At the DFT (PBEsol) level, Rh5Zn intermetallic [P4/mmm] shows a V/N of 13 Å³/atom.
At the TM level, Sr2SiF8 [C2/m] shows a V/N of 14 Å³/atom.